Relaxed structures from a DFT study of an O vacancy near the interface of amorphous La2O3 on amorphous HfO2

They can include metastable forms and reference structures, such as a clean host or a free molecule. Learned potentials proposed many of the starting structures, and made any amorphous part.

A reaction's end (HHf40La36O133, charge +1), relaxed in r2SCAN:
210
Lattice="11 0 0 0 11 0 0 0 24.8596" pbc="T T T"
La 1.998 9.162 0.094
La 1.235 4.702 0.316
O 4.459 6.168 0.297
Hf 9.68 7.118 0.346
O 8.308 2.172 0.363
O 0.608 7.35 0.849
La 7.642 10.559 0.93
O 0.728 10.818 0.885
La 4.376 1.953 1.104
O 0.328 3.027 1.501
La 7.592 4.362 1.475
O 8.905 8.525 1.466
O 5.931 8.584 1.583
O 9.514 5.638 1.732
O 2.91 8.534 2.062
O 6.016 0.611 2.258
O 3.704 3.814 2.361
La 4.035 6.024 2.84
La 0.742 0.801 2.976
O 3.242 0.84 3.148
O 6.374 5.724 3.054
La 4.564 9.794 3.223
La 0.764 7.976 3.297
O 9.463 0.152 3.401
La 7.699 7.716 3.426
O 8.142 3.472 3.548
La 10.59 4.291 3.686
O 1.568 5.896 3.779
La 7.539 1.235 4.034
La 3.431 2.796 4.529
O 9.733 7.834 4.489
O 6.611 9.438 4.514
O 1.081 10.016 4.48
O 0.946 2.59 4.554
O 4.263 4.951 5.038
O 3.87 8.229 4.997
O 5.742 2.268 5.296
La 6.59 4.525 5.286
La 9.86 10.077 5.674
O 7.308 6.683 5.817
O 9.977 4.381 5.873
O 8.478 0.928 6.223
La 2.663 10.521 6.216
La 2.574 6.427 6.292
La 5.664 8.256 6.544
O 0.645 7.655 6.569
La 9.574 6.562 6.658
O 2.789 1.954 6.764
La 0.422 2.645 6.916
O 5.098 10.504 7.145
O 0.556 10.923 7.176
La 6.577 1.261 7.45
O 1.63 4.577 7.629
O 9.119 8.837 7.659
O 4.311 5.904 7.845
O 3.046 8.813 7.837
O 6.423 3.603 7.906
La 3.901 3.547 8.186
La 0.645 8.928 8.516
O 9.498 5.929 9.003
O 5.885 8.12 9.107
O 0.314 2.484 9.383
La 4.364 10.05 9.397
O 7.341 0.186 9.607
O 4.474 1.456 9.559
La 7.582 4.767 9.595
La 8.024 8.906 9.674
La 0.607 5.046 9.876
La 4.011 6.679 9.941
O 1.723 7.135 9.954
O 2.067 10.421 10.024
La 9.644 0.927 10.249
O 2.877 4.133 10.281
O 10.215 9.573 10.436
La 2.096 1.554 10.616
O 8.497 2.979 10.581
O 5.786 4.108 11.232
La 6.189 1.804 11.333
O 3.915 8.625 11.544
La 1.334 8.813 11.72
O 8.035 5.569 11.967
O 0.048 1.401 12.181
O 7.489 9.299 12.22
O 4.457 5.968 12.335
O 10.831 7.04 12.29
O 8.402 1.012 12.424
O 3.792 1.677 12.376
O 0.904 4.595 12.39
La 3.191 3.993 12.641
La 9.449 3.287 12.857
Hf 6.334 5.1 12.949
La 8.72 7.517 13.047
Hf 4.266 7.764 13.314
O 1.944 10.565 13.264
O 7.135 3.207 13.436
O 2.278 7.421 13.54
Hf 7.752 10.649 13.619
O 5.89 0.715 13.677
O 6.256 7.159 13.689
Hf 0.76 6.138 13.796
Hf 0.297 0.515 13.985
Hf 3.633 0.469 14.014
O 9.781 9.986 14.062
O 1.865 1.93 14.421
O 4.348 9.538 14.399
O 5.09 4.266 14.461
O 10.588 4.607 14.698
O 2.29 4.911 14.839
O 10.269 2.05 14.854
O 7.881 5.783 14.858
O 10.324 7.299 14.948
Hf 6.316 2.286 15.045
H 4.266 1.988 15.063
O 7.654 9.02 15.349
O 7.785 0.773 15.513
O 4.462 7.12 15.477
Hf 1.036 3.33 15.581
Hf 6.596 7.128 15.769
Hf 9.753 8.965 16.027
O 2.865 10.946 15.989
O 8.055 3.27 16.109
Hf 4.013 4.835 16.104
O 0.066 10.885 16.115
Hf 9.419 5.448 16.182
O 5.359 0.388 16.438
Hf 3.981 9.093 16.377
O 2.81 3.282 16.694
Hf 9.378 1.5 16.772
O 5.358 3.054 16.83
O 0.261 5.856 16.968
O 8.627 7.217 16.992
Hf 6.891 10.356 17.065
O 10.806 2.991 17.186
O 5.903 5.577 17.178
O 2.281 8.393 17.151
O 5.808 8.567 17.16
Hf 3.793 1.526 17.272
O 8.877 10.418 17.41
O 3.32 6.007 17.616
Hf 1.482 10.324 17.552
O 10.879 8.899 17.731
Hf 7.058 3.688 17.853
O 8.721 4.879 18.048
O 1.881 1.325 18.113
O 7.821 1.769 18.163
O 3.611 10.322 18.229
Hf 1.41 6.611 18.308
O 10.134 1.065 18.926
O 1.47 4.558 19.015
Hf 4.822 6.254 18.952
O 6.311 10.332 18.997
Hf 0.645 2.686 19.129
O 4.646 1.693 19.169
Hf 8.914 6.514 19.198
O 8.518 8.498 19.224
Hf 9.888 10.003 19.308
O 6.859 6.522 19.59
O 0.954 10.287 19.561
O 10.874 6.97 19.702
O 7.067 3.421 19.848
O 4.494 4.544 19.81
O 4.809 7.974 20.048
Hf 4.522 10.774 19.968
O 2.787 6.646 20.101
Hf 6.719 8.608 20.143
Hf 8.461 1.86 20.333
O 9.995 3.258 20.29
O 1.776 2.631 20.829
Hf 5.299 2.85 20.812
Hf 2.466 4.695 20.844
O 8.562 10.789 20.763
O 3.192 9.654 21.159
O 9.076 5.834 21.268
O 10.365 9.124 21.255
O 5.8 9.953 21.417
O 0.671 5.212 21.505
Hf 1.253 9.939 21.479
O 6.753 1.677 21.624
O 4.169 1.059 21.663
Hf 3.651 7.644 21.845
O 7.605 7.935 21.79
Hf 10.84 7.029 21.944
O 3.772 3.514 22.03
Hf 10.139 4.035 22.266
O 6.157 4.238 22.303
O 9.116 2.196 22.393
O 1.567 8.116 22.427
Hf 7.39 5.94 22.514
Hf 8.594 9.575 22.531
O 3.016 5.852 22.607
O 1.116 0.447 22.673
O 5.415 6.687 22.677
Hf 2.514 2.019 22.806
Hf 5.03 10.708 23.137
O 0.677 3.13 23.351
O 8.429 4.387 23.431
O 9.72 8.091 23.378
Hf 7.296 2.56 23.496
Hf 4.542 4.773 23.626
O 10.622 5.744 23.655
O 4.144 8.819 23.654
O 6.736 9.432 23.84
O 9.098 10.747 23.96
O 3.388 0.577 24.124
O 6.088 0.986 24.199
O 3.101 3.392 24.366
O 7.453 6.624 24.459
La 10.513 1.437 24.567
Hf 5.72 7.754 24.659
O 5.88 3.626 24.769

A reaction's end (HHf40La36O133, charge +1), relaxed in r2SCAN:
210
Lattice="11 0 0 0 11 0 0 0 24.8596" pbc="T T T"
La 1.99 9.174 0.096
La 1.239 4.726 0.309
O 4.455 6.182 0.3
O 8.303 2.19 0.36
Hf 9.681 7.133 0.354
O 0.608 7.359 0.867
La 7.635 10.569 0.92
O 0.724 10.837 0.873
La 4.383 1.961 1.102
O 0.333 3.048 1.502
La 7.594 4.368 1.469
O 8.893 8.542 1.461
O 5.929 8.586 1.588
O 9.504 5.657 1.744
O 2.908 8.558 2.062
O 6.021 0.609 2.26
O 3.743 3.814 2.375
La 4.055 6.025 2.854
La 0.761 0.794 2.972
O 3.251 0.844 3.134
O 6.387 5.724 3.06
La 4.572 9.796 3.225
La 0.801 7.965 3.322
O 9.491 0.148 3.416
La 7.712 7.714 3.417
O 8.153 3.461 3.537
La 10.599 4.282 3.673
O 1.585 5.873 3.778
La 7.561 1.224 4.024
O 0.958 2.583 4.547
La 3.445 2.788 4.528
O 9.746 7.836 4.481
O 6.619 9.424 4.522
O 1.112 10.019 4.486
O 3.892 8.177 4.971
O 4.284 4.937 5.057
O 5.753 2.234 5.281
La 6.613 4.499 5.281
La 9.886 10.071 5.677
O 7.329 6.656 5.828
O 9.976 4.362 5.868
O 8.502 0.921 6.223
La 2.678 10.5 6.228
La 2.602 6.406 6.31
O 0.677 7.655 6.535
La 5.677 8.223 6.532
La 9.604 6.558 6.63
O 2.8 1.933 6.765
La 0.423 2.627 6.901
O 5.114 10.462 7.144
O 0.586 10.891 7.189
La 6.585 1.225 7.428
O 1.634 4.552 7.631
O 9.143 8.82 7.65
O 6.448 3.572 7.849
O 3.079 8.758 7.824
O 4.319 5.857 7.881
La 3.912 3.511 8.191
La 0.671 8.886 8.518
O 9.533 5.945 8.979
O 5.916 8.066 9.119
O 0.291 2.446 9.355
La 4.404 9.99 9.398
O 4.486 1.423 9.528
La 7.606 4.76 9.493
O 7.332 0.168 9.613
La 8.057 8.875 9.666
La 0.6 5.01 9.864
La 4.026 6.609 9.977
O 1.739 7.084 9.965
O 2.115 10.352 10.003
La 9.622 0.933 10.258
O 2.826 4.034 10.297
O 10.245 9.592 10.418
La 2.086 1.488 10.563
O 8.485 3 10.592
O 5.748 4.199 11.037
La 6.161 1.806 11.301
O 3.931 8.551 11.544
La 1.346 8.813 11.731
O 7.989 5.618 11.899
O 0.024 1.442 12.187
O 7.535 9.289 12.193
O 3.783 1.639 12.312
O 10.821 7.053 12.312
O 8.374 1.039 12.432
O 0.872 4.603 12.399
O 4.357 5.872 12.445
La 3.063 3.893 12.646
Hf 6.292 5.103 12.763
La 9.378 3.268 12.898
La 8.707 7.515 13.075
O 1.929 10.589 13.24
O 6.939 3.202 13.339
Hf 4.247 7.752 13.345
O 5.875 0.649 13.644
O 2.249 7.459 13.58
Hf 7.759 10.635 13.603
O 6.241 7.152 13.652
Hf 0.755 6.158 13.807
Hf 0.321 0.535 13.979
Hf 3.686 0.52 14.012
O 9.785 9.998 14.056
O 1.845 1.986 14.409
O 4.336 9.535 14.398
O 10.571 4.629 14.697
O 5.496 4.596 14.752
O 2.34 4.899 14.82
O 10.25 2.068 14.863
O 7.894 5.811 14.911
O 10.327 7.31 14.969
Hf 6.255 2.181 15.066
H 6.391 4.739 15.137
O 7.652 9.002 15.331
O 7.796 0.736 15.49
O 4.442 7.149 15.496
Hf 0.994 3.355 15.596
Hf 6.554 7.162 15.754
Hf 9.757 8.996 16.031
O 2.861 10.955 15.972
O 7.99 3.257 16.083
O 0.058 10.905 16.113
Hf 3.95 4.832 16.187
Hf 9.459 5.521 16.213
O 5.415 0.481 16.417
Hf 3.951 9.1 16.371
Hf 9.363 1.507 16.765
O 2.715 3.327 16.771
O 5.293 3.105 16.857
O 0.343 5.836 16.927
O 8.676 7.265 17.03
O 5.796 8.602 17.139
Hf 6.887 10.371 17.069
Hf 3.764 1.559 17.203
O 10.76 3.013 17.196
O 5.911 5.624 17.23
O 2.272 8.388 17.174
O 8.869 10.422 17.412
O 3.323 6.009 17.642
Hf 1.478 10.348 17.553
O 10.881 8.922 17.734
Hf 7.043 3.689 17.837
O 8.705 4.91 18.037
O 1.851 1.33 18.104
O 7.805 1.77 18.149
O 3.617 10.342 18.201
Hf 1.401 6.639 18.328
O 10.119 1.078 18.933
O 1.452 4.586 19.032
Hf 4.841 6.272 18.981
O 6.304 10.348 18.994
Hf 0.641 2.706 19.124
O 4.647 1.715 19.158
Hf 8.89 6.533 19.214
O 8.506 8.518 19.246
Hf 9.885 10.018 19.313
O 0.951 10.3 19.564
O 6.855 6.539 19.65
O 10.857 6.984 19.692
O 7.066 3.433 19.837
O 4.484 4.569 19.83
Hf 4.513 10.808 19.947
O 2.776 6.671 20.104
O 4.807 7.999 20.053
Hf 6.713 8.642 20.17
Hf 8.457 1.877 20.33
O 9.989 3.279 20.286
O 1.768 2.653 20.828
Hf 5.289 2.859 20.799
O 8.554 10.803 20.769
Hf 2.459 4.713 20.851
O 3.188 9.677 21.152
O 9.077 5.856 21.281
O 10.365 9.139 21.256
O 5.789 9.988 21.413
O 0.666 5.237 21.515
Hf 1.254 9.96 21.481
O 6.748 1.697 21.621
O 4.159 1.08 21.66
Hf 3.643 7.667 21.849
O 7.606 7.962 21.814
O 3.768 3.53 22.032
Hf 10.835 7.049 21.954
Hf 10.133 4.053 22.263
O 6.154 4.255 22.301
O 9.112 2.214 22.388
O 1.565 8.137 22.43
Hf 7.383 5.956 22.512
Hf 8.606 9.596 22.537
O 3.01 5.871 22.611
O 1.108 0.47 22.67
O 5.408 6.706 22.676
Hf 2.51 2.038 22.806
Hf 5.02 10.728 23.134
O 0.674 3.153 23.351
O 8.426 4.403 23.43
O 9.737 8.122 23.393
Hf 7.289 2.578 23.488
Hf 4.54 4.787 23.624
O 10.616 5.765 23.663
O 4.137 8.837 23.654
O 6.726 9.452 23.842
O 9.094 10.775 23.962
O 3.38 0.594 24.122
O 6.081 1.006 24.196
O 3.099 3.408 24.371
O 7.449 6.641 24.457
La 10.511 1.462 24.569
Hf 5.715 7.767 24.658
O 5.878 3.642 24.765

A reaction's end (HHf40La36O133, charge +1), relaxed in r2SCAN:
210
Lattice="11 0 0 0 11 0 0 0 24.8596" pbc="T T T"
La 1.998 9.148 0.103
La 1.224 4.68 0.336
O 4.434 6.16 0.288
Hf 9.686 7.104 0.347
O 8.296 2.159 0.367
O 0.606 7.346 0.855
La 7.629 10.541 0.929
O 0.729 10.804 0.881
La 4.371 1.941 1.105
O 0.325 3 1.506
La 7.596 4.356 1.469
O 8.888 8.503 1.456
O 5.92 8.576 1.58
O 9.535 5.605 1.709
O 2.912 8.524 2.071
O 6.017 0.601 2.259
O 3.687 3.806 2.35
La 4.029 6.005 2.833
La 0.752 0.791 2.972
O 6.374 5.713 3.046
O 3.249 0.833 3.124
La 4.562 9.79 3.234
La 0.78 7.97 3.318
O 9.473 0.141 3.385
La 7.691 7.711 3.425
O 8.158 3.479 3.548
La 10.598 4.272 3.699
O 1.57 5.881 3.783
La 7.564 1.236 4.012
La 3.45 2.772 4.533
O 9.731 7.838 4.471
O 6.607 9.425 4.519
O 1.092 10.018 4.481
O 0.966 2.575 4.554
O 4.27 4.946 5.023
O 3.857 8.24 5.024
O 5.762 2.266 5.269
La 6.59 4.519 5.279
La 9.869 10.073 5.686
O 7.316 6.667 5.813
O 10.008 4.37 5.886
O 8.489 0.925 6.2
La 2.651 10.454 6.239
La 2.589 6.4 6.296
O 0.67 7.685 6.524
La 9.599 6.568 6.623
La 5.678 8.242 6.558
O 2.826 1.931 6.749
La 0.482 2.609 6.92
O 5.064 10.485 7.146
O 0.558 10.885 7.192
La 6.58 1.237 7.418
O 1.656 4.562 7.642
O 9.088 8.843 7.659
O 4.327 5.864 7.854
O 3.055 8.722 7.883
O 6.438 3.541 7.954
La 3.9 3.517 8.246
La 0.638 8.859 8.548
O 9.582 6.035 8.948
O 5.902 8.146 9.095
O 0.498 2.397 9.364
La 4.357 10.012 9.396
O 7.4 0.255 9.558
O 4.441 1.414 9.64
La 7.676 4.823 9.555
La 8.043 8.921 9.685
La 0.56 4.976 9.878
La 3.957 6.675 9.926
O 1.675 7.127 10.018
O 2.067 10.375 10.036
La 9.699 0.982 10.19
O 2.902 4.16 10.333
O 10.213 9.613 10.43
O 9.038 3.331 10.533
La 2.141 1.48 10.74
O 5.883 4.096 11.172
La 6.143 1.8 11.333
O 3.922 8.632 11.551
O 7.817 5.996 11.716
La 1.305 8.881 11.773
O 8.37 1.179 12.186
O 0.108 1.323 12.231
O 4.465 5.956 12.322
O 0.896 4.658 12.393
O 10.791 7.12 12.354
O 7.582 9.566 12.377
O 3.838 1.734 12.514
La 3.16 4.022 12.684
La 9.661 3.248 12.847
Hf 6.389 5.185 12.837
La 8.679 7.701 13.075
Hf 4.251 7.749 13.296
O 2.076 10.71 13.266
O 7.287 3.381 13.371
O 2.252 7.472 13.549
O 6.007 0.861 13.692
O 6.243 7.219 13.697
Hf 8.05 10.967 13.665
Hf 0.734 6.179 13.805
Hf 3.845 0.406 14.086
Hf 0.432 0.591 14.144
O 9.874 9.901 14.132
O 5.157 4.257 14.436
O 4.417 9.481 14.409
O 9.658 1.575 14.597
O 1.456 2.253 14.619
O 10.613 4.549 14.719
O 7.899 5.829 14.81
O 2.381 5.061 14.865
Hf 6.417 2.514 14.961
O 10.316 7.239 15.014
H 4.201 1.962 15.152
O 7.66 8.993 15.438
O 4.47 7.078 15.472
O 7.56 0.787 15.682
Hf 6.6 7.145 15.754
Hf 1.154 3.697 15.938
O 2.751 10.951 15.918
O 8.087 3.354 16.069
Hf 4.119 4.951 16.071
Hf 9.385 5.406 16.141
Hf 9.731 8.91 16.07
O 0.02 0.006 16.21
O 5.144 0.08 16.417
Hf 3.979 9.107 16.4
Hf 9.339 1.428 16.713
O 5.486 2.949 16.806
O 2.985 3.391 16.767
O 0.388 5.667 16.888
O 8.667 7.173 17.022
Hf 6.85 10.296 17.039
Hf 3.806 1.517 17.242
O 10.725 2.912 17.153
O 5.926 5.556 17.169
O 2.257 8.398 17.154
O 5.77 8.481 17.211
O 8.847 10.409 17.436
O 3.33 6.034 17.617
Hf 1.468 10.343 17.568
O 10.878 8.899 17.737
Hf 7.095 3.66 17.882
O 8.758 4.861 18.05
O 1.888 1.381 18.073
O 7.894 1.811 18.197
O 3.536 10.33 18.248
Hf 1.418 6.602 18.288
O 10.132 1.035 19.042
O 1.453 4.498 18.976
Hf 4.823 6.249 18.957
O 6.273 10.325 18.982
O 4.655 1.685 19.146
Hf 0.595 2.634 19.163
Hf 8.893 6.492 19.203
O 8.498 8.481 19.221
Hf 9.87 9.989 19.328
O 6.843 6.504 19.594
O 10.866 6.931 19.648
O 0.95 10.291 19.569
O 4.478 4.538 19.808
O 7.059 3.425 19.875
Hf 4.497 10.776 19.966
O 2.741 6.629 20.069
O 4.792 7.946 20.071
Hf 6.701 8.608 20.137
Hf 8.456 1.843 20.349
O 9.962 3.271 20.306
O 1.741 2.603 20.832
Hf 5.288 2.842 20.811
Hf 2.45 4.67 20.817
O 8.519 10.747 20.777
O 10.359 9.091 21.244
O 3.175 9.643 21.157
O 9.07 5.838 21.278
O 5.773 9.946 21.406
O 0.658 5.189 21.484
Hf 1.241 9.925 21.485
O 6.735 1.663 21.633
O 4.152 1.051 21.652
Hf 3.637 7.633 21.849
O 7.577 7.923 21.786
Hf 10.836 7.004 21.94
O 3.746 3.499 22.017
Hf 10.13 4.02 22.277
O 6.136 4.226 22.305
O 9.109 2.177 22.408
O 1.558 8.101 22.43
Hf 7.374 5.93 22.513
Hf 8.578 9.549 22.538
O 3.006 5.833 22.575
O 1.102 0.431 22.68
O 5.399 6.673 22.683
Hf 2.497 2.007 22.811
Hf 5.021 10.7 23.131
O 0.666 3.114 23.36
O 8.416 4.378 23.429
O 9.708 8.06 23.368
Hf 7.282 2.548 23.501
Hf 4.524 4.761 23.62
O 10.632 5.729 23.649
O 4.134 8.807 23.644
O 6.722 9.419 23.833
O 9.092 10.72 23.965
O 3.381 0.568 24.116
O 6.078 0.972 24.201
O 3.09 3.379 24.362
O 7.437 6.611 24.458
La 10.501 1.415 24.572
Hf 5.708 7.739 24.658
O 5.87 3.62 24.768

A reaction's end (HHf40La36O133, charge +1), relaxed in r2SCAN:
210
Lattice="11 0 0 0 11 0 0 0 24.8596" pbc="T T T"
La 2.006 9.15 0.099
La 1.238 4.659 0.345
O 4.429 6.149 0.28
Hf 9.693 7.094 0.347
O 8.292 2.147 0.367
O 0.61 7.346 0.848
La 7.629 10.53 0.926
O 0.73 10.797 0.887
La 4.37 1.935 1.104
O 0.322 2.989 1.506
La 7.6 4.352 1.463
O 8.896 8.494 1.456
O 5.922 8.573 1.573
O 9.54 5.6 1.71
O 2.918 8.514 2.069
O 6.017 0.597 2.257
O 3.647 3.81 2.335
La 4.021 6.005 2.823
La 0.75 0.794 2.971
O 6.37 5.708 3.037
O 3.25 0.83 3.129
La 4.564 9.786 3.232
La 0.77 7.975 3.304
O 9.472 0.139 3.378
La 7.691 7.707 3.423
O 8.162 3.482 3.545
La 10.597 4.275 3.704
O 1.564 5.891 3.785
La 7.565 1.239 4.004
La 3.447 2.775 4.529
O 9.73 7.838 4.473
O 6.608 9.422 4.512
O 1.09 10.016 4.476
O 0.965 2.577 4.557
O 4.266 4.948 5.011
O 3.857 8.247 5.028
O 5.765 2.275 5.262
La 6.587 4.525 5.269
La 9.871 10.076 5.683
O 7.316 6.671 5.808
O 10.011 4.377 5.89
O 8.49 0.931 6.19
La 2.653 10.46 6.23
La 2.583 6.406 6.288
O 0.667 7.688 6.537
La 9.596 6.574 6.628
La 5.678 8.246 6.559
O 2.831 1.941 6.745
La 0.487 2.613 6.923
O 5.072 10.496 7.138
O 0.562 10.897 7.184
La 6.584 1.251 7.409
O 1.66 4.567 7.639
O 9.091 8.855 7.659
O 4.328 5.883 7.843
O 3.054 8.744 7.88
O 6.431 3.55 7.961
La 3.897 3.524 8.244
La 0.641 8.876 8.552
O 9.571 6.038 8.954
O 5.909 8.16 9.093
O 0.508 2.414 9.376
La 4.359 10.034 9.386
O 7.407 0.28 9.552
O 4.435 1.436 9.643
La 7.662 4.839 9.565
La 8.043 8.957 9.68
La 0.557 4.992 9.878
La 3.956 6.681 9.917
O 1.677 7.14 10.011
O 2.065 10.392 10.038
La 9.708 1.013 10.2
O 2.907 4.203 10.33
O 10.217 9.642 10.436
O 9.001 3.329 10.549
La 2.143 1.48 10.77
O 5.857 4.128 11.178
La 6.16 1.828 11.323
O 3.939 8.648 11.51
O 7.826 5.974 11.746
La 1.309 8.909 11.783
O 8.382 1.178 12.189
O 0.113 1.408 12.26
O 10.793 7.137 12.336
O 0.88 4.662 12.378
O 4.477 5.974 12.363
O 7.582 9.567 12.376
O 3.867 1.797 12.51
La 3.165 4.047 12.652
La 9.633 3.266 12.878
Hf 6.389 5.185 12.863
La 8.688 7.706 13.061
O 2.058 10.762 13.229
O 7.228 3.344 13.344
Hf 4.278 7.816 13.261
O 2.279 7.46 13.518
O 6.014 0.837 13.672
O 6.259 7.22 13.733
Hf 8.06 10.968 13.665
Hf 0.727 6.18 13.784
Hf 3.906 0.492 14.083
Hf 0.462 0.617 14.149
O 9.883 9.898 14.112
O 4.409 9.511 14.391
O 9.637 1.562 14.599
O 5.196 4.309 14.554
O 1.482 2.245 14.73
O 10.682 4.523 14.758
O 2.32 5.088 14.831
O 7.955 5.807 14.789
Hf 6.37 2.479 14.946
O 10.332 7.239 15.012
O 4.459 7.176 15.448
O 7.691 8.982 15.433
O 7.531 0.783 15.705
Hf 6.687 7.123 15.773
Hf 3.998 5.248 15.92
O 2.735 10.897 15.904
Hf 9.758 8.928 16.044
O 8.105 3.376 16.093
Hf 1.229 3.682 16.057
Hf 9.438 5.379 16.143
O 0.002 10.958 16.19
Hf 3.997 9.127 16.375
O 5.151 10.96 16.456
Hf 9.326 1.439 16.697
O 3.192 3.482 16.745
O 0.423 5.692 16.904
O 5.58 2.741 16.972
H 4.802 3.342 17.028
O 8.634 7.143 16.998
O 5.899 5.479 17.146
O 2.255 8.408 17.148
Hf 6.872 10.241 17.055
Hf 3.755 1.391 17.157
O 10.694 2.936 17.15
O 5.795 8.423 17.224
O 8.867 10.417 17.439
O 3.321 6.111 17.622
Hf 1.448 10.321 17.551
O 10.88 8.853 17.741
O 1.822 1.431 17.941
Hf 7.209 3.713 17.929
O 8.857 4.872 18.088
O 7.942 1.85 18.219
Hf 1.411 6.684 18.295
O 3.494 10.36 18.253
O 1.462 4.463 18.939
Hf 4.841 6.218 18.934
O 6.264 10.315 18.983
O 10.134 1.023 19.078
O 4.621 1.673 19.169
Hf 0.58 2.619 19.174
Hf 8.907 6.511 19.228
O 8.48 8.489 19.195
Hf 9.865 9.987 19.335
O 6.856 6.475 19.558
O 0.951 10.294 19.555
O 10.871 6.95 19.675
O 4.471 4.525 19.796
O 7.078 3.431 19.905
Hf 4.489 10.788 19.962
O 2.704 6.624 20.071
O 4.794 7.894 20.072
Hf 6.683 8.595 20.127
O 9.96 3.264 20.32
Hf 8.46 1.83 20.373
O 1.738 2.573 20.823
Hf 5.28 2.822 20.791
Hf 2.444 4.655 20.789
O 8.51 10.729 20.781
O 3.168 9.62 21.131
O 10.361 9.086 21.246
O 9.074 5.83 21.282
O 5.758 9.923 21.402
O 0.655 5.167 21.471
Hf 1.243 9.916 21.477
O 6.726 1.648 21.636
O 4.148 1.031 21.672
Hf 3.635 7.618 21.842
O 7.575 7.904 21.76
Hf 10.851 6.991 21.949
O 3.742 3.486 21.999
Hf 10.134 4.01 22.286
O 6.137 4.218 22.311
O 9.106 2.165 22.418
O 1.558 8.099 22.439
Hf 7.376 5.918 22.52
Hf 8.569 9.528 22.539
O 3.007 5.818 22.56
O 1.11 0.413 22.683
O 5.402 6.663 22.683
Hf 2.502 1.992 22.81
Hf 5.022 10.688 23.131
O 0.669 3.096 23.36
O 8.42 4.369 23.437
O 9.692 8.029 23.358
Hf 7.272 2.539 23.503
Hf 4.522 4.75 23.607
O 4.134 8.797 23.638
O 10.649 5.713 23.651
O 6.728 9.402 23.823
O 9.101 10.696 23.964
O 3.383 0.552 24.129
O 6.081 0.957 24.204
O 3.095 3.363 24.351
O 7.433 6.599 24.463
La 10.497 1.401 24.572
Hf 5.703 7.726 24.655
O 5.866 3.61 24.771
